1. La2Pd5Zn5 (space group Pmmm): r2SCAN meta-GGA calculated band gap E_g 0.0 eV